Calculations on yttrium-doped HfO$_{2}$ in the polar Pca2_1 phase, Y on 12.5% of cation sites with compensating V_O on 3.12% of O sites ((111) film at -2% biaxial strain, one quasi-random Hf28Y4O62 cell, uniform polarization reversal with oxygen crossing the cation planes, through Pbcm) with DFT-r2SCAN (remark: the same calculation in r2SCAN+rVV10 missed its lab check; real films switch at far lower fields) yield an intrinsic coercive field from max. dE/dP along the path, forward switching of 20.5 MV/cm and an ideal coercive field from the steepest point of the switching energy profile, backward of 27.4 MV/cm.